| compound | space group | functional | mixing enthalpy with respect to I-4m2 YMnRuGe2 and I-4m2 YMnIrGe2 [meV per atom] | Poisson's ratio (Hill) | longitudinal wave velocity of the polycrystalline aggregate [km s⁻¹] | polycrystalline transverse sound velocity [km s⁻¹] | elastic-constant Debye temperature TD [K] |
|---|---|---|---|---|---|---|---|
| Y2Mn2IrRuGe4 | C222 | DFT-PBEsol | -6.146 | 0.295 | 5.179 | 2.792 | 362.1 |